First-principles data

Compound	Symmetry	Method	Result
Bi3TeBr7	R3m	HSE06 with spin-orbit coupling	share of the conduction edge's spins on one axis in HSE06 50 %; spin splitting at the conduction edge in HSE06 13 meV; band gap with spin-orbit coupling in HSE06 1.80 eV; share of the valence edge's spins on one axis in HSE06 50 %; spin splitting at the valence edge in HSE06 100 meV; Rashba coefficient of the conduction edge in HSE06 0.40 eV Å
TlGeI2Br	Cm	HSE06 with spin-orbit coupling	share of the conduction edge's spins on one axis in HSE06 85 %; spin splitting at the conduction edge in HSE06 51 meV; band gap with spin-orbit coupling in HSE06 0.92 eV; share of the valence edge's spins on one axis in HSE06 79 %; spin splitting at the valence edge in HSE06 2 meV; Rashba coefficient of the conduction edge in HSE06 1.34 eV Å
Ag3PbSI3	R3m	HSE06 with spin-orbit coupling	share of the conduction edge's spins on one axis in HSE06 50 %; spin splitting at the conduction edge in HSE06 159 meV; band gap with spin-orbit coupling in HSE06 1.56 eV; spin splitting at the valence edge in HSE06 16 meV; Rashba coefficient of the conduction edge in HSE06 1.63 eV Å; overall share of the conduction edge's spins on one axis in HSE06 50 %
Cs3Tl(TeO3)2	Cm	HSE06 with spin-orbit coupling	share of the conduction edge's spins on one axis in HSE06 99 %; spin splitting at the conduction edge in HSE06 32 meV; band gap with spin-orbit coupling in HSE06 3.11 eV; share of the valence edge's spins on one axis in HSE06 57 %; spin splitting at the valence edge in HSE06 4 meV; Rashba coefficient of the conduction edge in HSE06 0.56 eV Å